r2SCAN+U gives ZnMnTi2O6 [R3, no. 146] an energy above the convex hull of 9 meV per atom and a mass per unit volume of 4.88 g/cm^3.